crystal	case	functional	r$_{min}$(Ga–As), charge state q = 0 [Å]	displacement of Ga from the lattice site in charge state 0 [Å]
cubic BAs	point defect Ga$_{B}$	DD-RSH-CAM	2.28	0.02